r2SCAN meta-GGA predicts that Cd$_{4}$SeTe$_{2}$S (Pm) has a bulk modulus of 46 GPa.
vdW-DF2 gives Ti$_{2}$CO(110) (I4$_{1}$/amd) (4.5 Å film) (remark: doubtful: it includes the strain energy of another functional's geometry) a surface energy of 2.57 J/m2.